Calculated properties

Calculations on HfO₄Sn (#65) with DFT (LDA) yield a theoretical widest gap in the density of states around EF of 2.247 eV and a theoretical E_LUMO − E_HOMO of 2.247 eV.
With HSE06@PBE, we obtain for Li₂Si₂O₅ (lithium disilicate) (#3) a theoretical widest gap in the density of states around EF of 6.970 eV and a theoretical E_LUMO − E_HOMO of 6.970 eV.